Calculated properties

## Si(111) terminated with 1 ML Cl (one per top Si atom) and carrying an extra 1.7 Cl/nm², reaction HCl(g) → Cl(surface) + 1/2 H2(g), 1.15 nm² cell
HSE06//r2SCAN+rVV10 results
remark: r2SCAN+rVV10 missed its lab check on metals; a rebuilt layer, which a real surface needn't reach
mean reaction energy (from zero up to this coverage): 0.82 eV

## Ru atom dissolved interstitially in amorphous La2Si2O7, charge 0, mean over cells' lowest sites
DD-PBE0 on r2SCAN geometries results
remark: not checked against measurements; a learned potential made the glass
solution energy (against a free Ru atom): -1.90 eV

## a vacancy of O at the 180° domain wall on (010) in polar orthorhombic (Pca21) HfO2, with the tetragonal pattern kept and the polar layers in register, charge +2, defect at (0.25, 0.25, 0.25) of the non-polar parent's cell, 4-fold O site, one defect per 53 Å² of wall
r2SCAN on r2SCAN+rVV10 geometries results
remark: not checked against measurements; the wall slides freely from some places; uncorrected for its images' field, which can attract the wall
binding energy to the wall (positive if they attract): 0.738 eV

## alpha-quartz silicon(IV) oxide (space group P3221), substitutional vanadium impurity at the Si site, charge -1, spin 1, about C2 symmetry
DD-PBE0 on HSE06 geometries results
net spin on all the O atoms: 0.15 electrons
net spin on all the Si atoms: 0.01 electrons
net spin on all the V atoms: 1.83 electrons

## InGaZnO4 (amorphous, quench rate = 3 K/ps), O atom (bonded to 1 In, 1 Ga and 1 Zn; 2.77 Å from the defect) at an O vacancy holding one H (charge +1; as H on metal; the missing O was bonded to 2 In and 1 Zn; nearest metals Zn at 1.8 Å, In at 2.1 Å, In at 2.1 Å, Ga at 3.3 Å and Zn at 3.5 Å)
r²SCAN results
remark: such values missed their lab check; a learned potential made the glass
quadrupole coupling C_Q of ¹⁷O: 4.45 MHz
field-gradient asymmetry η: 0.72

## pristine Ru(0001), band of the antisymmetric C-H stretch of CH2 bonded to C and S (mixed with the antisymmetric C-H stretch of CH3 bonded to C; one mode per cell) at the reacting site after the step EtSH → SEt* + H* (EtSH dissociates at a bond to H), 1.0 nm² cell
GGA-PBEsol results
remark: not checked against measurements; the product may have lower forms
infrared intensity (per cell, field normal to the surface): 0.0 km/mol

## reaction of the F⁻ anion with the silicon nitride model compound Si(NH2)3-NHSiH3 to break the Si–N bond under aqueous conditions, 3 further explicit waters, etchant at 1 mol/L, associative path
LC-ωPBE-D3(BJ)/SMD//B3LYP-D4 results
remark: this method missed its lab check
Gibbs energy of the reactant complex relative to the separated reactants (25 °C): 27.4 kJ/mol
Gibbs energy of the first transition state relative to the separated reactants (Si-F forms, 25 °C): 72.5 kJ/mol
Gibbs energy of the first intermediate relative to the separated reactants (adduct, 25 °C): 56.8 kJ/mol
Gibbs energy of the second transition state relative to the separated reactants (H transfer, 25 °C): 79.3 kJ/mol
Gibbs energy of the second intermediate relative to the separated reactants (adduct, 25 °C): 76.3 kJ/mol
Gibbs energy of the third transition state relative to the separated reactants (Si-N breaks, 25 °C): 93.7 kJ/mol

## CH3CH2CH2C on Mo(110)
RPBE//rev-vdW-DF2 results
remark: the same calculation in rev-vdW-DF2 missed its lab check
formation energy (against CH4(g) and H2(g)): 3.06 eV

## adsorbate-free (111) surface of CoSi2 with Si/Co/Si as its top three atomic layers, Cl atom (in BCl2; bonded to B) of reacted BCl3 (split into BCl2 (on Co and Si) and Cl (on Co and Si)), coverage 0.91 per nm²
RPBE ΔSCF on r2SCAN+rVV10 geometries results
remark: not checked against measurements; other products may be lower
core-level Cl 2p3/2 binding-energy shift (relative to Cl bonded to B in gaseous BCl3, after adding the adsorbate-free surface's work function): -2.70 eV

## an adlayer of atomic H on Al/Cu-terminated θ-CuAl2(101), 1.41 nm² cell
rev-vdW-DF2 results
work function (21.3 per nm²): 4.75 eV
mean Bader charge per adsorbate (21.3 per nm²): -0.65 e

## titanium disilicide (space group Fddd), H interstitial defect, with a the shortest axis and c the longest
r²SCAN results
remark: not checked against measurements
formation energy relative to that of H's most stable site (extreme Ti-rich limit, where a native defect costs no energy): 0.00 eV
formation energy relative to that of H's most stable site (extreme Si-rich limit, where a native defect costs no energy): 0.00 eV
formation energy relative to that of H's most stable site (chemical potentials midway between their two extremes): 0.00 eV

## wurtzite gallium mononitride (space group P63mc), N vacancy, charge +2, spin 1/2, about C3v symmetry, nucleus: N with 4 Ga at 1.90 to 1.97 Å, 1.9 Å from the atom with the most spin, mean of 3 alike
HSE06 results
remark: this charge is never the stable one
isotropic ¹⁴N hyperfine coupling a: 4.58 MHz
axial ¹⁴N hyperfine coupling b (A∥ = a + 2b): 1.43 MHz
quadrupole coupling eQVzz/h of ¹⁴N: 0.67 MHz
field-gradient asymmetry η: 0.54
net spin on the atom (in its Voronoi cell): 0.027 electrons
net s spin on the atom (in its PAW sphere): 0.002 electrons